Within PET-MAD-S 1.6 (machine-learned potential), AgCuPdSb in F-43m, No. 216 is found to have a second-order elastic constant C11 of 77.31 GPa, a second-order elastic constant C12 of 103.4 GPa and a second-order elastic constant C44 of 9.02 GPa.